Calculated properties

crystal & space group & case & method & remark & result \\
\hline
RhAl2 & P4/mmm & - & MACE-MPA-0 (machine-learned potential) & - & lowest Γ-point phonon frequency excluding acoustic modes (imaginary reported as negative) 146.9 1/cm \\
MgBi$_{2}$TiO$_{6}$ & R$\bar{3}$ & - & PBEsol & - & lowest Γ-point phonon frequency excluding acoustic modes (imaginary reported as negative) 54.27 1/cm \\
LaVTaO$_{6}$ & P312 & - & PET-OMat-S (machine-learned potential) & - & lowest Γ-point phonon frequency excluding acoustic modes (imaginary reported as negative) -184.2 1/cm \\
RbNaNiF$_{4}$ & I4mm & - & SevenNet-0 (machine-learned potential) & - & lowest Γ-point phonon frequency excluding acoustic modes (imaginary reported as negative) -46.74 1/cm \\
Ga$_{5}$PAs$_{4}$ & I$\bar{4}$ & - & MACE-MPA-0 (machine-learned potential) & - & lowest Γ-point phonon frequency excluding acoustic modes (imaginary reported as negative) 88.11 1/cm \\
CdZnO$_{2}$ & P3m1 & (0001) in-plane biaxial strain of -2.4% & PBE & - & lowest Γ-point phonon frequency excluding acoustic modes (imaginary reported as negative) 63.78 1/cm \\
Bi$_{4}$OSe$_{4}$Te & Cm & - & MACE-MPA-0+D3(BJ) (machine-learned potential) & - & lowest Γ-point phonon frequency excluding acoustic modes (imaginary reported as negative) 27.40 1/cm \\
PtCu$_{5}$ & P$\bar{3}$m1 & - & MACE-MPA-0 (machine-learned potential) & - & lowest Γ-point phonon frequency excluding acoustic modes (imaginary reported as negative) 47.46 1/cm \\
TaVC$_{2}$ & P4/mmm & - & PBEsol & - & lowest Γ-point phonon frequency excluding acoustic modes (imaginary reported as negative) 205.7 1/cm \\
SrB$_{6}$ & Pm$\bar{3}$m & in the unit cell of LaB$_{6}$ & PBEsol & - & lowest Γ-point phonon frequency excluding acoustic modes (imaginary reported as negative) 173.8 1/cm \\
Na2SrSiS4 & I-42m & - & PET-MAD-S 1.6 (machine-learned potential) & - & lowest Γ-point phonon frequency excluding acoustic modes (imaginary reported as negative) 59.26 1/cm \\
MnFe$_{4}$Ni$_{11}$ & Cm & - & MEAM (force field) & - & lowest Γ-point phonon frequency excluding acoustic modes (imaginary reported as negative) 74.86 1/cm \\
Ca$_{2}$TiMnO$_{6}$ & P4/mmm & - & PET-OMat-S (machine-learned potential) & not the ground state & lowest Γ-point phonon frequency excluding acoustic modes (imaginary reported as negative) -91.81 1/cm \\
cubic GaAs & - & (001) in-plane biaxial strain of -1% & SevenNet-0 (machine-learned potential) & - & lowest Γ-point phonon frequency excluding acoustic modes (imaginary reported as negative) 218.7 1/cm \\
Hg$_{2}$ZnS$_{2}$Se & I$\bar{4}$m2 & - & PET-OMAD-S (machine-learned potential) & - & lowest Γ-point phonon frequency excluding acoustic modes (imaginary reported as negative) 18.01 1/cm \\
MoWS$_{6}$ & P4mm & - & PET-OMAD-S (machine-learned potential) & doubtful: it relaxed to a cell whose proportions differ from the given one's by over 8% & lowest Γ-point phonon frequency excluding acoustic modes (imaginary reported as negative) -92.07 1/cm \\
La4Hf3O12 & R-3 & - & MACE-MPA-0 (machine-learned potential) & - & lowest Γ-point phonon frequency excluding acoustic modes (imaginary reported as negative) 63.94 1/cm \\
KBMo2O8 & P-3m1 & at 1.5 GPa & PBEsol & - & lowest Γ-point phonon frequency excluding acoustic modes (imaginary reported as negative) -338.0 1/cm; average high-frequency dielectric constant 3.818; zero-frequency electronic refractive index (directional average) 1.954; double refraction (n$_{e}$ − n$_{o}$) -0.102 \\
AlB2-type HfB$_{2}$ & P6/mmm & -0.8% uniaxial deformation along [0001] & MACE-MPA-0 (machine-learned potential) & - & lowest Γ-point phonon frequency excluding acoustic modes (imaginary reported as negative) 370.3 1/cm \\
CuPt-ordered Ga$_{2}$PAs & - & (0001) in-plane biaxial strain of +0.75% & PBE & - & lowest Γ-point phonon frequency excluding acoustic modes (imaginary reported as negative) 69.54 1/cm \\
Ca$_{2}$Pb$_{3}$Ge$_{3}$ & P$\bar{4}$m2 & - & PET-MAD-S 1.6 (machine-learned potential) & - & lowest Γ-point phonon frequency excluding acoustic modes (imaginary reported as negative) -73.46 1/cm \\
Al$_{2}$NP & P$\bar{3}$m1 & - & PET-OMat-S (machine-learned potential) & - & lowest Γ-point phonon frequency excluding acoustic modes (imaginary reported as negative) 99.87 1/cm \\
Rb$_{2}$AuCuO$_{2}$ & C2/m & - & SevenNet-0 (machine-learned potential) & - & lowest Γ-point phonon frequency excluding acoustic modes (imaginary reported as negative) 42.87 1/cm \\
Hg$_{2}$SeTe & P$\bar{4}$m2 & uniaxially strained by -4.5% along [001], zero transverse strain & MACE-MPA-0 (machine-learned potential) & - & lowest Γ-point phonon frequency excluding acoustic modes (imaginary reported as negative) 16.86 1/cm \\